Calculated properties

isolated neutral Ru–Xe diatomic system, for the lowest-energy unrestricted determinant found
functional: scalar-relativistic r2SCAN
expectation value of S² (0.8 Å apart): 0.00
expectation value of S² (0.9 Å apart): 0.00
expectation value of S² (1 Å apart): 0.00
expectation value of S² (1.1 Å apart): 0.00
expectation value of S² (1.2 Å apart): 0.00
expectation value of S² (1.3 Å apart): 2.01

alpha-quartz SiO2 [P3221], Al on Si's site next to Al on Si's site, charge -1, spin 1/2, about C1 symmetry, nucleus: Si with 4 O at 1.58 to 1.62 Å, 3.92 Å from the atom with the most spin
functional: r2SCAN on HSE06 geometries
net spin on the atom (in its Voronoi cell): 0.001 electrons

ZrHfO4 [#7], Cu_Hf defect, net spin moment: 4 μB for charge +1, 3 μB for charge 0
functional: DD-r2SCAN
remark: one charge is never the lowest (negative U); the same atoms are lower as another defect; the spin is unsure; the host itself traps this carrier about as well
transition level above valence band (+1/0): 0.91 eV
transition level below conduction band (+1/0): 5.42 eV

the gas-phase reaction SiCl3CH2CHCH2 → CH2CHCH2Cl + SiCl2
functional: optB88-vdW//PBE0-D3(BJ)
remark: the same calculation in ωB97M-V missed its lab check on main-group barriers; the saddle lies below the separated products
activation enthalpy at 298 K (one step): 276.2 kJ/mol